We ran r2SCAN+rVV10 on the reaction HfCp2Me2 → C12H15Hf* + H* (by C-H scission; HfCp2Me2 = bis(cyclopentadienyl)dimethylhafnium) at a full inhibitor layer of aniline (bound by aniline → C6H6N* + ½ H2; 1.9 per nm²), less one molecule per cell, on clean Ru(0001) surface (surface cell area 1.57 nm²) and found that its r‡(C–H) for the reacting atoms is 1.39 Å, its r‡(H–Ru) for the reacting atoms is 1.67 Å and its r‡(C–Ru) for the reacting atoms is 2.11 Å.